First-principles data

crystal & case & method & mean length of the stretching bonds [Å] \\
\hline
α-cristobalite SiO2(101) with 4.9 single silanols per nm² & band of the antisymmetric Si-O stretch of O bonded to two Si (one mode per cell) at the reacting site before the step Si-O-H* + HfCl4 → Si-O-HfCl3* + HCl (earlier: SiCl4 binds at O-H and loses Cl as HCl, then H2O replaces the grafted group's Cl with OH, releasing HCl (three times)), 1.6 nm² cell & rev-vdW-DF2 & 1.618 \\